At the r2SCAN meta-GGA level, AgTi2HfN in P4/mmm shows a volume-specific absorption cross-section σ_abs/V of a small sphere in H₂O (400–700 nm) of 15 μm²/μm³ and a volume-specific absorption cross-section σ_abs/V of a small sphere in H₂O (700–1350 nm) of 4.5 μm²/μm³.